First-principles data

Formula; Case; Functional; Remark; Surface stress along the cell's 5.08 Å edge (positive if tensile) [N/m]; Surface stress perpendicular to the cell's 5.08 Å edge (positive if tensile) [N/m]; Magnitude of the shear surface stress along the cell's 5.08 Å edge [N/m]
free-standing ZrO₂ slab (parent phase: tetragonal P42/nmc, orientation: (110), cation layers: 6); orientation given in the axes of a 3.6 × 3.6 × 5.2 Å cell, both faces clean; r²SCAN+rVV10; "not checked against measurements; it may have no barrier to the lower form; only metastable"; 3.92; 6.22; 0.03